Calculated properties

Compound; Symmetry; Case; Functional; Electron affinity (EA) [eV]
Ge2 N2 O1; Cmc2_1, No. 36; (1 1 0) surface, 14.8 Å thick layer; vdW-DF-cx; 4.5